DFT results

Calculations on an O atom (bonded to 2 Ga and 1 Zn; to 2 Ga and 2 Zn without the defect; 2.82 Å from the defect) at interstitial H (charge +1; as a hydroxyl; nearest metals Ga at 2.4 Å, Ga at 2.5 Å, Zn at 2.9 Å, Zn at 3.1 Å and Ga at 3.2 Å) in amorphous InGaZnO4 of low density (5.24 g/cm³) with LAK on r2SCAN geometries (remark: such values missed their lab check; a learned potential made the glass; the sign means little, as η is near 1) yield a quadrupole coupling C_Q of ¹⁷O of 3.60 MHz.